Computed values

Within HSE06 hybrid DFT, a neutral O vacancy in Fr4IrO4 (space group C2/m) (36-atom cell) (remark: not the ground state; doubtful) is found to have a calculated largest spacing between adjacent energy levels near the Fermi level of 1.024 eV.
A Cl-for-Se substitution (next to 3 Cu and 3 Hf) in Cu2HfSe3 (space group P-1) (1 out of 12) was studied in HSE06 hybrid DFT, where its calculated largest spacing between adjacent energy levels near the Fermi level equals 1.365 eV and its calculated gap between the highest occupied and lowest unoccupied levels equals 0.000 eV.